bare monoclinic HfO2(-111), P atom (in Cl2P; bonded to 2 Cl, and to O of the surface) of reacted PCl3 (split into Cl2P (on Hf and O) and Cl (on Hf)), coverage 0.76 per nm² / r2SCAN+rVV10 (remark: other products may be lower) / min. P-Cl bond distance 2.18 Å / d_max(P–Cl) 2.19 Å / P–O bond length to the surface 1.56 Å / z − z(top heavy atom of the adsorbate-free surface) 1.6 Å
Si [Fd-3m], Re on Si's site at the perfect screw dislocation, Burgers vector 1/2⟨110⟩, line along ⟨110⟩, core structure: glide set, reconstructed with a double period, one defect per 15.4 Å of line / DFT-r2SCAN (remark: this method missed its lab check) / dislocation binding energy for a Fermi level 0.21 eV above the valence band maximum, positive if attractive 0.90 eV / dislocation binding energy for a Fermi level 0.57 eV above the valence band maximum, positive if attractive 0.86 eV
TaN(001)/a-SiO2/TaN(001) (+4.0 O/nm²), N atom (bonded to 5 Ta at 2.03 to 2.17 Å; 3.2 Å from the defect's centre; 2.7 Å into the electrode from the electrode's outer plane) at interstitial O (3.3 Å into the electrode from the electrode's outer plane) in a stack / DFT-r2SCAN (remark: one small model of the interface; includes a wider rearrangement of the stack) / ground-state Bader charge of N -1.69 e
N(CH3)3* → CH3N(CH2)CH3* + H* on the Al-terminated Ni2Al3(10-11) surface / rev-vdW-DF2 (remark: this method missed its lab check) / activation barrier relative to the adsorbed reactant 1.21 eV / apparent activation energy relative to the gas-phase reactant 0.11 eV
tungsten (W) [Im-3m], Cd dissolved / RPBE on r2SCAN geometries (remark: the same calculation in r2SCAN missed its lab check on differences between solutes) / equilibrium activation energy for diffusion by the vacancy mechanism, relative to its most stable site 4.45 eV
aniline/Ni(100) adsorption system with a clean substrate surface, adsorbed without dissociation, 1.04/nm² / rev-vdW-DF2 (remark: the same calculation in r2SCAN+rVV10 missed its lab check) / adsorption energy, negative when adsorption is favourable -2.82 eV
magnesium aluminum oxide (MgAl2O4) [Fd-3m], spinel-type structure, tensile loading in the [110] direction, remaining stresses relaxed to zero / DFT-r2SCAN (remark: past the first instability in r2SCAN) / deformation energy ΔE at 32.5% strain in tension 386.0 meV/atom / deformation energy ΔE at 35% strain in tension 425.3 meV/atom / deformation energy ΔE at 37.5% strain in tension 464.2 meV/atom / deformation energy ΔE at 40% strain in tension 502.4 meV/atom
wurtzite aluminum nitride [P6_3mc], Y(Al)–H(i), charge +1, Cs symmetry, local vibrational mode: the highest of 4, mainly a stretch of N-H / DFT-r2SCAN / v = 0 → 1 transition wavenumber in this mode's one-dimensional anharmonic potential 3184 1/cm / first overtone ν_02 (anharmonic) 6197 1/cm / anharmonic v = 0 → 1 transition wavenumber on deuteration (H → D) 2357 1/cm / anharmonic H/D frequency ratio 1.351 / relative anharmonic correction to the harmonic frequency -4.9 %